Simulation summary

| Compound | Case | Method | Remark | Shift in adsorption energy vs. the clean surface (positive if weaker) [eV] |
|---|---|---|---|---|
| COOH adsorbed on Rh(111) precovered with 1.9 (EtCp) per nm² | 1.57 nm² cell | optB88-vdW//rev-vdW-DF2 | the same calculation in rev-vdW-DF2 missed its lab check on clean surfaces; the clean surface's cell may differ in width | -0.07 |
| CH3 on Ru(0001) in the presence of preadsorbed Cp (1.9 × 10¹⁴ cm⁻²) | supercell area of 1.59 nm² | RPBE//rev-vdW-DF2 | the same calculation in rev-vdW-DF2 missed its lab check on clean surfaces; the clean surface's cell may differ in width | 0.22 |
| NH2NH adsorbed on Mo(110) precovered with 1.7 C6H6 per nm² | 1.75 nm² cell | rev-vdW-DF2 | this method missed its lab check on clean surfaces; the clean surface's cell may differ in width | 0.30 |